Computed values

We ran r2SCAN meta-GGA on Y_Al–F_O in α-Al2O3 (charge +1) (remark: such values missed their lab check) and found that its initial-state O 1s core-level binding energy shift relative to the pristine crystal for an atom 2.1 Å from the defect center is 0.25 eV, its initial-state O 1s core-level binding-energy shift relative to the perfect crystal (single atom 2.2 Å from the defect center, lower value of the 2 inequivalent sites at that distance) is 0.15 eV, its mean O 1s BE shift vs. defect-free bulk in the initial-state approximation (2 atoms 2.2 Å from the defect centre, higher-valued of 2 groups at this distance) is 0.32 eV, its initial-state O 1s core-level binding energy shift relative to the pristine crystal for an atom 2.7 Å from the defect center is 0.58 eV, its initial-state O 1s core-level binding energy shift relative to the pristine crystal for an atom 3.1 Å from the defect center is 0.13 eV and its initial-state O 1s core-level binding-energy shift relative to the perfect crystal (single atom 3.3 Å from the defect center, lower value of the 2 inequivalent sites at that distance) is 0.41 eV.
We ran optB86b-vdW on r2SCAN geometries on vacancy-assisted bismuth migration in Mo3Si [Pm-3n, cubic] (on Mo's site, paired with a vacancy of Mo) (remark: the same calculation in r2SCAN missed its lab check; an upper bound) and found that its activation energy of diffusion at a fixed vacancy concentration is 1.34 eV.
When an In atom (bonded to 6 O at 2.12 to 2.32 Å) in amorphous In-Ga-Zn oxide (In:Ga:Zn = 3:1:1) (defect-free, quenched sample 5) is calculated with r2SCAN meta-GGA (remark: such values missed their lab check, which had only other elements; a learned potential made the glass), the ¹¹⁵In quadrupolar coupling constant C_Q is 127 MHz and the asymmetry parameter η of the electric field gradient tensor is 0.52.
We ran LAK + Landauer transport on interstitial B at the Σ5 (310)[001] symmetric tilt grain boundary in θ-CuAl2 (2.2 solute atoms per nm²) (remark: the same calculation in r2SCAN missed its lab check on pure metals' clean boundaries; may include another fault beside the boundary; may not be converged) and found that its segregation-induced change in GB specific resistance is 0.199 fΩ m², its RA product is 0.723 fΩ m², its mean electron reflection probability is 39.6 % and its Landauer conductance per unit area is 0.5482 ×10¹⁵ S/m².